First-principles data

We ran B3LYP-D4/C-PCM with 12 explicit outer waters on the aqueous species Ni(CH<sub>3</sub>O<sub>3</sub>S)(H<sub>2</sub>O)<sub>5</sub>⁺ (octahedral, triplet, ligand bound by 1 sulfuryl O; ligand, in any protonation state: methanesulfonate) and found that its mean bond length from Ni to the ligand's sulfuryl O is 2.108 Å, its d<sub>avg</sub>(Ni–OH₂) is 2.096 angstrom, its number of hydrogen bonds accepted from the solute by outer-shell water molecules is 9 and its number of H-bonds accepted by the solute from the outer waters is 6. We ran a collision-limit estimate on PBE0-D3(BJ) on the gas-phase reaction W(CO)5(PF3) → W(CO)4(PF3) + CO (remark: not checked against measurements) and found that its maximum possible log10 k∞ at 200 °C, k∞ in s⁻¹ is -5.0, its maximum possible log10 k∞ at 300 °C, k∞ in s⁻¹ is -1.1 and its maximum possible log10 k∞ at 400 °C, k∞ in s⁻¹ is 1.7. We ran HSE06 hybrid DFT on interstitial chromium (Cr<sub>i</sub>) diffusion in 3C-silicon carbide (path: the lowest for long-range travel, charge +1) (remark: not checked against measurements) and found that its migration energy ΔE<sub>m</sub> is 2.90 eV, its migration volume ΔV<sub>m</sub> = ∂E<sub>m</sub>/∂P is 3.7 Å³, its slope of migration energy vs. tensile biaxial strain in the (001) plane is -71 meV/%, its smallest signed change in migration barrier per unit tensile strain over all orientations, uniaxial stress along [110] is -96 meV/% and its maximum strain derivative of the migration barrier over orientations, uniaxial stress along [110] (tensile strain positive) is 21 meV/%. When a Zn atom (bonded to 4 O; 3.60 Å from the defect) at an O vacancy holding one H (charge +1; as H on metal; the missing O was bonded to 1 In and 3 Zn; nearest metals Zn at 2.0 Å, Zn at 2.0 Å, In at 2.4 Å, Zn at 2.4 Å and Zn at 3.2 Å) in In-Zn-O in the amorphous phase (In:Zn at. ratio 1:3) is calculated with r2SCAN meta-GGA (remark: not checked against measurements; a learned potential made the glass; without the cell's charged background, about 0.2 eV higher per unit of positive charge; with the core hole its sign may differ), the Zn 1s binding energy shift in the initial-state approximation, relative to the Zn mean in the pristine film is -0.19 eV and the change in the atom's initial-state Zn 1s binding energy on introducing the defect is -0.05 eV. We ran r2SCAN+rVV10 on vacancy-compensated Ca-doped Hf<sub>0.5</sub>Zr<sub>0.5</sub>O<sub>2</sub> (monoclinic, P21/c) with 6.25% Ca on cation sites and 3.12% vacancies on O sites (film constrained in plane to the (111) net of the polar phase, biaxially strained by +2%, own lowest-energy orientation, alloy modeled by one Hf<sub>15</sub>Zr<sub>15</sub>Ca<sub>2</sub>O<sub>62</sub> SQS) and found that its ECN(Ca) is 5.8, its mean interatomic distance from Ca to its bonded neighbors is 2.290 angstrom, its ECN(Hf) is 6.6, its mean interatomic distance from Hf to its bonded neighbors is 2.120 angstrom, its ECN(Zr) is 6.5 and its mean interatomic distance from Zr to its bonded neighbors is 2.132 angstrom. We ran RPBE//rev-vdW-DF2 on the loss of one H atom from adsorbed AlHCl to the Rh(111) surface, leaving AlCl* and H* (remark: this method puts whole depositions too far uphill; a bond is so stretched that an adsorbate may be little more than its pieces) and found that its ΔE of reaction with adsorbates at infinite separation is -0.06 eV. We ran r2SCAN-D4//ωB97X-D3(BJ) on the electron-attachment-induced cleavage of vapor-phase CoH(CO) into neutral Co(CO) and the atomic hydrogen anion (remark: not checked against measurements) and found that its thermochemical threshold at 0 K is 2.29 eV. When the reaction PH2C(CH3)3(g) → PHC(CH3)3* + H* (dissociative adsorption) at neighbouring atoms of two dimers in one row (bare Si and bare Si) on otherwise hydrogen-covered silicon (001)-(2×1) surface (in-plane supercell area 2.36 nm²) is calculated with transition-state theory on r2SCAN+rVV10 (remark: this method missed its lab check on barriers), the log10 of the rate constant in s⁻¹ from the adsorbed state at 400 °C is 12.1, the log10 of the rate constant in s⁻¹ from the adsorbed state at 600 °C is 12.3, the log10 of the rate constant in s⁻¹ from the adsorbed state at 800 °C is 12.4 and the log10 of the rate constant in s⁻¹ from the adsorbed state at 1000 °C is 12.5. When a Zn atom (neighbours O at 1.93, 1.97, 2.01 and 2.02 Å; nearest metal In at 3.05 Å; 2.17 Å from the defect) at interstitial H (charge +1; as a hydroxyl; nearest metals Zn at 2.2 Å, Ga at 2.5 Å, In at 2.7 Å, In at 2.7 Å and In at 2.7 Å) in a-In–Ga–Zn–O with cation ratio In:Ga:Zn = 5:1:3 is calculated with r2SCAN ΔSCF (remark: not checked against measurements; a learned potential made the glass; the structure isn't a minimum in HSE06; without the cell's charged background, about 0.2 eV higher per unit of positive charge), the E<sub>B</sub>(Zn 2p) − ⟨E<sub>B</sub>(Zn 2p, defect-free film)⟩ is 0.29 eV. We ran r2SCAN-D4//ωB97X-D3(BJ) on the gas-phase dissociative electron attachment e⁻ + ZrCl3(NHtBu) → ZrCl3⁻ + NHtBu (remark: not checked against measurements; a ground state's spin is unsure) and found that its thermochemical threshold at 0 K is 2.72 eV. We ran r2SCAN ΔSCF on r2SCAN+rVV10 geometries on an Al atom (bonded to 3 F) of gaseous aluminium trifluoride (AlF3) (isolated molecule) (remark: its lab check passed, but lacked some of these elements; its calibration, in a metal, may not carry over) and found that its E<sub>B</sub>(Al 2p3/2) (E<sub>vac</sub> = 0, calibrated to one experimental line) is 83.55 eV. We ran DFT-LDA on Be/Sb co-substituted rutile TiO<sub>2</sub> (1 Be and 2 Sb per 8 f.u., each replacing one Ti) (lowest-energy arrangement identified, zero stress, space group P1, ideal rutile cell setting with a ≤ b) (remark: not checked against measurements; the rutile cell is partly reconstructed; the cell is polar, so this may be a frozen ferroelectric's response; undoped rutile TiO2 comes out much too soft; includes local shifts around the defects) and found that its polarization estimated from nominal ionic charges is 28.4 μC/cm².